First-principles data

SC16 GaAs
functional: PET-OMAD-S (machine-learned potential)
HV (empirical estimate): 5.741 GPa
speed of sound (longitudinal, polycrystalline): 4.388 km s⁻¹
aggregate shear-wave velocity VS: 2.572 km s⁻¹
Debye temperature ΘD from the average sound velocity: 308.2 K
experiment: GaAs (F-43m): Knoop hardness 750 kgf/mm² (300 K), longitudinal speed of sound 5.24 km/s, transverse speed of sound 3.35 km/s (300 K); GaAs (zincblende, F-43m): Debye temperature 344 K (300 K)